Calculated properties

According to r²SCAN+rVV10, Ag3Ru5Te10 (space group #14) has a shear modulus of 34 GPa and an E of 92 GPa. At the r²SCAN level, AlRhO3 (space group #194) shows a shear modulus of 123 GPa and an E of 317 GPa. At the r²SCAN level, CdGe2Te2Br2 (space group #164) shows a shear modulus of 11 GPa and an E of 28 GPa. According to r²SCAN, Y2CF2 (space group #186) has a shear modulus of 59 GPa and an E of 145 GPa. At the r²SCAN level, Li2BeSiO4 (space group #20) shows a shear modulus of 70 GPa and an E of 174 GPa. According to r²SCAN, Re3Ni (space group #194) has a shear modulus of 189 GPa and an E of 483 GPa. According to r²SCAN, stannite-type Cu2CdSiTe4 has a shear modulus of 24 GPa and an E of 62 GPa. According to r²SCAN, LiGeAsO5 (space group #12) has a shear modulus of 44 GPa and an E of 111 GPa. According to r²SCAN, CaGdTiNbO7 (space group #74) has a shear modulus of 104 GPa and an E of 260 GPa. At the GGA-PBEsol level, CaZn2Al2Ge2 (space group P-3m1) shows a shear modulus of 44 GPa and an E of 106 GPa. At the r²SCAN+rVV10 level, ZnBe2Te3 (space group P3m1) shows a shear modulus of 35 GPa and an E of 87 GPa. At the r²SCAN level, MnFeSi2 (space group P21) shows a shear modulus of 108 GPa and an E of 275 GPa.